Simulation summary

hexagonal La2O3 (space group P-3m1), C on O's site, net spin 0 μB at charge +4 and 1 μB at charge +3, in a metastable form at charge +4 | DD-r2SCAN (remark: one charge is never the lowest (negative U); the host also self-traps holes; such barriers missed their lab check, and real ones can be far lower) | hole capture barrier E_b (classical, CCD, initial charge state q = +3): 0.55 eV | E_b (Marcus), hole capture, q = +3: 0.55 eV
(110) ZnF2, ligand transfer F* + SiCl(CH3)3 → Cl* + SiF(CH3)3, which hands Cl to a top Zn atom (originally bonded to 5 F), 1.65 nm² surface cell | r2SCAN+rVV10 (remark: this method missed its lab check on barriers) | reaction barrier with respect to the adsorbed reactant: 0.93 eV | E_TS − E_separated reactants: -0.20 eV | reverse reaction barrier with the products still adsorbed: 1.03 eV
amorphous In-Ga-Zn-O (In:Ga:Zn = 2:3:1), O atom (neighbours Ga at 1.89 Å (which has 5 O), In at 2.12 Å (5 O), In at 2.34 Å (6 O), In at 2.42 Å (4 O); 2.52 Å from the defect) at an O vacancy (charge 0; the missing O was bonded to 2 In, 1 Ga and 1 Zn; nearest metals In at 1.9 Å, Ga at 2.2 Å, Zn at 2.4 Å, In at 2.8 Å and Ga at 3.5 Å), 1 eV line broadening, absolute energy scale set by the measured peak of ZnO | r2SCAN with a full core hole (remark: not checked against measurements; a learned potential made the glass) | O K-edge σ_abs at peak 1 of 4: 1.01 Mb | peak absorption cross section at the oxygen K edge (2nd peak out of 4): 0.95 Mb | σ_abs at the 3rd of 4 O K-edge peaks: 0.59 Mb | σ_abs at the 4th of 4 O K-edge maxima: 0.42 Mb
thermal ALD of Ni2Al3 on Al-terminated Ni2Al3(10-11) from Ni(CH2CHCH2)2, then Al(N(CH3)2)3, then H2, doses: 10 Pa for 2 s then 100 Pa for 10 s then 100 Pa for 10 s, with 5 s purges | a mean-field microkinetic model on r2SCAN+rVV10//rev-vdW-DF2 (worse than guessing on published processes) (remark: this model missed its lab check; growth from the precursor alone may be false; the precursor already loosens a ligand as it lands; the model has no sink for the precursor's carbon, so any that stays limits growth; self-limited growth, off the film's composition, with solid C favoured) | net Al GPC at 400 °C: 0.34 atoms/nm² | net Ni GPC at 400 °C: 0.48 atoms/nm²
Cl transfer to the surface (SiH3Cl* → SiH3* + Cl*) on the Si-terminated (112) slab of tetragonal WSi2 with a preadsorbed O layer of 12.9 atoms nm⁻², surface cell area 1.24 nm² | optB88-vdW//rev-vdW-DF2 (remark: the same calculation in rev-vdW-DF2 missed its lab check on clean surfaces' barriers; the surface itself rearranges; may include a further rebuilding of the surface) | reverse barrier referenced to the products adsorbed separately: 2.10 eV | E_TS − E(gas-phase reactant): 1.00 eV
clean Si-Co-Si trilayer-terminated CoSi2(111), O atom (bonded to W, and to Si of the surface) of intact adsorbed WOCl4, surface coverage 0.91 nm⁻² | r2SCAN ΔSCF on r2SCAN+rVV10 geometries (remark: its lab check passed, but had no case like this; partly dissociated, with a bond stretched by over 18%; at best metastable, as a reacted form is lower) | binding energy of the O 1s photoemission line (zero at the Fermi level, calibrated using one measured line): 530.86 eV
nickel monoaluminide (space group Pm-3m, No. 221), helium interstitial defect, another low-energy site, He with 2 Ni and 4 Al neighbors, 1.43 Å from the nearest ideal Ni lattice position | DFT (r2SCAN) (remark: rough, from a coarse k-mesh) | relaxation volume ΔV_rel: 9.7 Å^3
clean (100) facet of MgO, ordered monolayer of the thiol C8H18S (R-SH → RS* + H*, R = octyl, H* on a surface anion), coverage 3.25 molecules nm⁻², 2 per surface cell | rev-vdW-DF2 (remark: this kind of calculation missed its lab check; protons moved, so the layer isn't quite the equation's product) | monolayer height, measured from the uncoated surface's highest atom to the molecules' highest atom with H omitted: 8.5 angstrom
the reaction Rh(acac)(cod)* → Rh(CH3C(O)CHC(CH2)O)(cod)* + H* on Rh(111) precovered with 7.6 O per nm², 1.57 nm² cell, acac: acetylacetonate, cod: 1,5-cyclooctadiene | harmonic transition-state theory on RPBE//rev-vdW-DF2 (remark: the layer has a lower arrangement that the search missed; the layer rearranges into a higher form than its reference, and a lower one may exist; the search may have missed a lower arrangement of the layer; any barrier to entering the layer is left out; may be too fast, as any rise to the separated fragments isn't counted) | log₁₀ of the reaction probability per gas-surface collision at 300 °C, without blocking by the layer: -32.2
Zn in place of one Ru atom 2.3 Å below the Ru(10-11) surface | BEEF-vdW on rescaled rev-vdW-DF2 geometries (remark: the same calculation in rev-vdW-DF2 missed its lab check on pure metals) | substitution energy of Zn for Ru relative to bulk Zn and bulk Ru: 0.62 eV | segregation energy E_seg with respect to the same type of site at a depth of 4.4 Å (negative if this site is favoured): 0.19 eV
the reaction AlH(EtCp)* → AlH* + (EtCp)* on Al/Ru-terminated RuAl(110) | harmonic transition-state theory on optB88-vdW//rev-vdW-DF2 (remark: the same calculation in rev-vdW-DF2 missed its lab check on barriers) | log10(k_rev/s⁻¹) at 300 °C, per site at unit coverages: 8.7
TiN(111), with a full layer of NH in the places of the next N, O atom (bonded to Ru, and to Ti of the surface; one of 2 alike) of intact adsorbed RuO4, coverage 1.08 per nm² | PBEsol ΔSCF on r2SCAN+rVV10 geometries (remark: not checked against measurements; an idealized termination; a bond of the surface opens) | BE(O 1s) + Φ(adsorbate-free surface) − BE(O 1s, O bonded to Ru in RuO4 gas): -7.02 eV